Calculations on the (110) AgGaTeS surface (No. 24) (S-terminated, with AgGa beneath, from the bulk band edges) with HSE06 yield an ionization potential of 5.98 eV.